Simulation summary

Crystal; Symmetry; Functional; V/N [Å³ per atom]
Al7 N9 Si2; Pnma; r²SCAN; 11
In1 O6 Pb2 Sb1; R3; r²SCAN; 14
AgBr5Cl4; I4/m; r2SCAN+rVV10; 29
H3 Rh1 Sc1; Pm-3m; r²SCAN; 9